C12H6N4 (P2_1/c)
functional: r2SCAN+rVV10
conduction-band effective mass along the bc-plane normal: 4.3 m_e
electron effective mass me* along the b direction: 8.5 m_e
electron effective mass me* along the c direction: 12 m_e

As1 Br2 La3 S5 (Cc)
functional: r2SCAN+rVV10
average volume per atom: 25.7 Å^3/atom

I6 Li1 Sn2 Tl1 (R3), 119Sn nuclear gamma resonance (NGR) spectrum
functional: r2SCAN+rVV10
site-averaged isomer shift δIS (CaSnO3 or SnO2 reference): 3.94 mm/s

Sc6 Se5 Sn1 (C2/m)
functional: r²SCAN
imaginary part of the interband dielectric function at 3 eV: 7.0
imaginary part of the interband dielectric function at 5 eV: 7.7